{"formula": "SnTiO₃ (tin titanium oxide)", "sg": "#167", "xc": "HSE06 hybrid DFT", "strong optical absorption onset E_onset at 10 μm⁻¹ [eV]": 3.252, "spectral reflectance at 589 nm [%]": 22.81, "589 nm refractive index": 2.829, "extinction coefficient k at 589 nm": 0.014, "193 nm refractive index": 2.579, "extinction coefficient k at 193 nm": 2.283}
{"formula": "LiYO2", "sg": "P4/nmm", "xc": "HSE06+D3", "strong optical absorption onset E_onset at 10 μm⁻¹ [eV]": 6.672, "spectral reflectance at 589 nm [%]": 8.703, "589 nm refractive index": 1.837, "extinction coefficient k at 589 nm": 0.000, "193 nm refractive index": 2.187, "extinction coefficient k at 193 nm": 0.124}
{"formula": "magnesium selenide", "sg": "#217", "xc": "r2SCAN meta-GGA", "strong optical absorption onset E_onset at 10 μm⁻¹ [eV]": 4.567, "spectral reflectance at 589 nm [%]": 11.22, "589 nm refractive index": 2.008, "extinction coefficient k at 589 nm": 0.000, "193 nm refractive index": 2.383, "extinction coefficient k at 193 nm": 1.285, "experiment": "MgSe (rock salt, Fm-3m): refractive index 2.44 (at 589 nm)"}
{"formula": "orthorhombic GeS", "sg": "Pnma", "case": "+5.4% shear strain between [010] and [001]", "xc": "DFT-LDA", "remark": "doubtful: it relaxed to a cell whose proportions differ from the given one's by over 8%", "strong optical absorption onset E_onset at 10 μm⁻¹ [eV]": 1.508, "spectral reflectance at 589 nm [%]": 50.09, "589 nm refractive index": 5.247, "extinction coefficient k at 589 nm": 1.741, "193 nm refractive index": 1.272, "extinction coefficient k at 193 nm": 2.679, "experiment": "unstrained GeS (Pnma): refractive index 3.48 (at 589 nm)"}
{"formula": "LuBiC₃N₆", "sg": "#146", "xc": "r2SCAN meta-GGA", "strong optical absorption onset E_onset at 10 μm⁻¹ [eV]": 3.268, "spectral reflectance at 589 nm [%]": 16.37, "589 nm refractive index": 2.359, "extinction coefficient k at 589 nm": 0.000, "193 nm refractive index": 1.580, "extinction coefficient k at 193 nm": 1.048}
{"formula": "AlGaS₂Se", "sg": "#36", "xc": "r2SCAN+D3(BJ)", "strong optical absorption onset E_onset at 10 μm⁻¹ [eV]": 3.680, "spectral reflectance at 589 nm [%]": 21.20, "589 nm refractive index": 2.707, "extinction coefficient k at 589 nm": 0.000, "193 nm refractive index": 2.931, "extinction coefficient k at 193 nm": 1.936}
{"formula": "trisilver phosphate", "sg": "#215", "xc": "MS0", "strong optical absorption onset E_onset at 10 μm⁻¹ [eV]": 3.864, "spectral reflectance at 589 nm [%]": 12.10, "589 nm refractive index": 2.039, "extinction coefficient k at 589 nm": 0.207, "193 nm refractive index": 1.928, "extinction coefficient k at 193 nm": 0.630, "experiment": "Ag3PO4 (cubic, H2_1 type): refractive index 1.975 (at 589 nm)"}
{"formula": "germanium(IV) oxide", "sg": "#61", "xc": "DFT (PBEsol)", "strong optical absorption onset E_onset at 10 μm⁻¹ [eV]": 4.318, "spectral reflectance at 589 nm [%]": 13.73, "589 nm refractive index": 2.178, "extinction coefficient k at 589 nm": 0.004, "193 nm refractive index": 2.388, "extinction coefficient k at 193 nm": 0.610, "experiment": "GeO2 (quartz, P3121): refractive index 1.735"}
{"formula": "RhBiSe", "sg": "P213", "case": "at 1.5 GPa", "xc": "r2SCAN meta-GGA", "strong optical absorption onset E_onset at 10 μm⁻¹ [eV]": 1.052, "spectral reflectance at 589 nm [%]": 52.42, "589 nm refractive index": 4.034, "extinction coefficient k at 589 nm": 2.928, "193 nm refractive index": 1.204, "extinction coefficient k at 193 nm": 1.629}
{"formula": "In₄AlP₄Sb", "sg": "#44", "case": "ε_biax = -3% in the (001) plane", "xc": "HSE06 hybrid DFT", "strong optical absorption onset E_onset at 10 μm⁻¹ [eV]": 2.719, "spectral reflectance at 589 nm [%]": 29.61, "589 nm refractive index": 3.370, "193 nm refractive index": 1.518, "extinction coefficient k at 193 nm": 2.728}
{"formula": "HgPbS", "sg": "P3m1", "case": "on the lattice of HgGeS", "xc": "HSE06 hybrid DFT", "strong optical absorption onset E_onset at 10 μm⁻¹ [eV]": 0.974, "spectral reflectance at 589 nm [%]": 37.04, "589 nm refractive index": 3.741, "extinction coefficient k at 589 nm": 1.135, "193 nm refractive index": 1.413, "extinction coefficient k at 193 nm": 1.745}
{"formula": "NiWO4", "sg": "P2/c", "case": "-1% biaxial strain in the (010) plane", "xc": "DFT (PBEsol)", "strong optical absorption onset E_onset at 10 μm⁻¹ [eV]": 2.242, "spectral reflectance at 589 nm [%]": 29.29, "589 nm refractive index": 3.309, "extinction coefficient k at 589 nm": 0.390, "193 nm refractive index": 1.781, "extinction coefficient k at 193 nm": 1.165}